DFT results

Crystal & Space group & Functional & Remark & Energy of formation [eV/atom] \\
\hline
Sn3Cd4S3Se4 & R3m & vdW-DF-cx & doubtful: it includes the strain energy of another functional's geometry & -0.58 \\
BaSr2Ag4 & Immm & DFT (PBEsol) & - & -0.26 \\
Ta3W3Ti2 & Immm & DFT (PBEsol) & - & -0.04 \\
WFe2Ni & P4/mmm & DFT-LDA & doubtful & -0.12 \\